{"formula": "orthorhombic SnIn", "sg": "Imma", "xc": "DFT-PBEsol", "density [g cm⁻³]": 7.526, "a-axis length [Å]": 6.606, "length of lattice vector c [Å]": 6.605}
{"formula": "hexagonal CdH2O2", "case": "+1.5% strain applied along the [11-20] axis", "xc": "DFT (LDA)", "total energy per atom referenced to zero strain [meV atom⁻¹]": 0.573, "axial stress under uniaxial loading (tensile positive) [GPa]": 1.312}
{"formula": "rhombohedral Li2SnWSe6", "sg": "R3", "xc": "PET-OMat-S (machine-learned potential)", "average volume per atom [Å^3/atom]": 25.7}
{"formula": "monoclinic Pt5NiGe2Si2", "sg": "Cm", "xc": "SevenNet-l3i5 (machine-learned potential)", "remark": "without LO-TO splitting", "highest-frequency Γ mode without LO–TO splitting [cm^-1]": 391}
{"formula": "trigonal Mg2ZnO3", "sg": "P-3m1", "case": "-2.4% equibiaxial strain in (0001)", "xc": "DFT (LDA)", "total energy per atom referenced to zero strain [meV atom⁻¹]": 13.60, "mean in-plane normal stress in the tension-positive convention [GPa]": -10.21}
{"formula": "tetragonal Li2Mg3As2Se", "sg": "P4/mmm", "xc": "DFT-PBEsol", "remark": "doubtful: it includes the strain energy of another functional's geometry", "heat of formation [eV/atom]": -0.74}
{"formula": "monoclinic GeBiSbTe4", "sg": "P2", "case": "-1.2% equibiaxial strain in (001)", "measured": "unstrained GeBiSbTe4 (trigonal, R-3m): band gap = 0.2 eV", "xc": "DFT (LDA)", "calculated energy band gap [eV]": 0.00}
{"formula": "TaNiAl2", "sg": "I4/mmm", "case": "on the lattice of TaNiGa2", "xc": "DFT-PBE", "density of states within about 0.2 eV of the Fermi energy [states/eV per atom]": 1.006, "avg. Fermi velocity vF [10⁵ m/s]": 2.302, "max. atomic spin moment ms [μB]": 0.000}